Calculated properties

crystal  space group  system  functional  remark  result
STeW  No. 160  2D sheet, 2 ML  PBE+D3(BJ)  doubtful  CBM depth below vacuum 3.01 eV
AsSbSnZn  No. 160  Va_Sb (q = 0), supercell size: 28 atoms, reference: pure elements  SevenNet-l3i5 (machine-learned potential)  -  defect formation energy 0.52 eV